DFT results

monoclinic hafnium oxide in P2₁/c, S_O-La_Hf pair by HSE (remark: La_Hf–S_O(+5) may not be converged; the host may rearrange around La_Hf–S_O(+5); the host may rearrange around S_O(+6); S_O(+6) may not be converged; a level of La_Hf–S_O may be missing) -> binding energy E_b (positive = bound) for (La_Hf-S_O)[+5] formed from La_Hf[−1] + S_O[+6] 1.73 eV